cubic Pb₃ZnS₄ (Pm-3m) by DFT-r2SCAN (remark: doubtful: the cell and its end members may not have kept one structure) => energy of mixing from PbS and ZnS in the Fm-3m structure 155.2 meV/atom